Computed values

Crystal & Symmetry & Case & Theory & Remark & Result \\
\hline
HfB2 & P6/mmm & Y solute, chemical potentials bounded by the elemental phases or spontaneous vacancy formation, competing compounds not considered & PBEsol on r²SCAN geometries & the same calculation in r2SCAN missed its lab check; may not be converged with the cell's size; this route is in doubt & activation energy for Hf-vacancy-mediated diffusion at equilibrium under Hf-rich conditions, referenced to the most stable site 11.90 eV; equilibrium activation energy for diffusion by the Hf vacancy mechanism, relative to its most stable site (B-rich limit) 8.66 eV \\
HfC & Fm-3m & Al solute, chemical potentials bounded by the elemental phases or spontaneous vacancy formation, competing compounds not considered & PBEsol on r²SCAN geometries & the same calculation in r2SCAN missed its lab check; this route is in doubt & activation energy for Hf-vacancy-mediated diffusion at equilibrium under Hf-rich conditions, referenced to the most stable site 11.97 eV; equilibrium activation energy for diffusion by the Hf vacancy mechanism, relative to its most stable site (C-rich limit) 10.75 eV \\